Al4PdSi [#166]
functional: GGA-PBEsol
density of states within about 0.2 eV of the Fermi level: 0.319 states/eV per atom

In2Y6N [#225], (111) surface plane, 5.5 Å film
functional: r²SCAN
density of states within about 0.2 eV of the Fermi level: 1.230 states/eV per atom

CuNiLaSi2 [#129], (100) surface plane, 8.2 Å film
functional: r2SCAN+rVV10
density of states within about 0.2 eV of the Fermi level: 0.585 states/eV per atom

Rh5W [#189], (10-10) surface plane, 16.3 Å film
functional: r²SCAN
density of states within about 0.2 eV of the Fermi level: 1.181 states/eV per atom

SnPd2Ca [#59], (010) surface plane, 10.2 Å film
functional: HSE
density of states within about 0.2 eV of the Fermi level: 0.363 states/eV per atom

Pt2YBaP2 [#164]
functional: r2SCAN+D3(BJ)-ATM+SOC
density of states within about 0.2 eV of the Fermi level: 0.240 states/eV per atom

Ni2SrSi2 [#139], (101) surface plane, 3.7 Å film
functional: HISS
remark: doubtful
density of states within about 0.2 eV of the Fermi level: 0.466 states/eV per atom

Rh3CoGa4 [P4/mmm], (110) surface, 8.4 Å film
functional: r²SCAN
density of states within about 0.2 eV of the Fermi level: 0.391 states/eV per atom
spin polarisation near the Fermi level: -12.19 %
largest spin moment on one atom: 1.113 μB

SnAg5Au6 [#12], (010) surface plane, 4.4 Å film
functional: r²SCAN
remark: doubtful
density of states within about 0.2 eV of the Fermi level: 0.376 states/eV per atom

AuAg3Se2 [#155]
functional: MS-B86bl
density of states within about 0.2 eV of the Fermi level: 0.052 states/eV per atom

MgScZn3 [Cmcm], (001) surface, 8.7 Å film
functional: HSE
density of states within about 0.2 eV of the Fermi level: 0.554 states/eV per atom

Co5Ag3 [Imm2], (100) surface, 5.3 Å film
functional: r²SCAN
density of states within about 0.2 eV of the Fermi level: 0.543 states/eV per atom
spin polarisation near the Fermi level: -22.41 %
largest spin moment on one atom: 2.122 μB

NiCoTaSi3 [#160]
functional: GGA-PBEsol
density of states within about 0.2 eV of the Fermi level: 0.242 states/eV per atom
shear modulus (Hill average): 88.38 GPa
Young's modulus (Hill average): 229.4 GPa
elastic constant C11: 318.6 GPa
elastic constant C12: 130.1 GPa
elastic constant C13: 117.3 GPa

ZrPd2In, (110) film, about 9 Å thick, with Cd for the outermost In
functional: HSE
density of states within about 0.2 eV of the Fermi level: 0.409 states/eV per atom

AlCu2Ni [#119], (100) surface plane, 7.2 Å film
functional: DFT-LDA
remark: doubtful
density of states within about 0.2 eV of the Fermi level: 0.392 states/eV per atom

InCaSrN [#63], (001) surface plane, 7.4 Å film
functional: GGA-PBEsol
density of states within about 0.2 eV of the Fermi level: 0.489 states/eV per atom

Ta5Nb4Pd [P4/mmm], (110) surface, 9.3 Å film
functional: r²SCAN
density of states within about 0.2 eV of the Fermi level: 1.011 states/eV per atom

NiSc3C4 [#71], (100) surface plane, 8.5 Å film
functional: HSE
density of states within about 0.2 eV of the Fermi level: 0.207 states/eV per atom

Ag2PtY [#139], (100) surface plane, 6.0 Å film
functional: GGA-PBEsol
density of states within about 0.2 eV of the Fermi level: 0.576 states/eV per atom

Fe3In [P63/mmc], (10-10) surface, 9.3 Å film
functional: r²SCAN
density of states within about 0.2 eV of the Fermi level: 0.517 states/eV per atom
spin polarisation near the Fermi level: -39.48 %
largest spin moment on one atom: 2.835 μB

TaPd3 [P63/mmc], (0001) surface, 11.5 Å film
functional: r²SCAN
density of states within about 0.2 eV of the Fermi level: 0.495 states/eV per atom

YAu2Al2 [I4/mmm], (100) surface, 8.2 Å film
functional: TM
remark: doubtful
density of states within about 0.2 eV of the Fermi level: 0.574 states/eV per atom

Pd5MnMg4 [#123], (110) surface plane, 8.5 Å film
functional: r²SCAN
remark: not the ground state; doubtful
density of states within about 0.2 eV of the Fermi level: 0.371 states/eV per atom

Nb [#194], (10-10) surface plane, 4.7 Å film
functional: r²SCAN
density of states within about 0.2 eV of the Fermi level: 1.550 states/eV per atom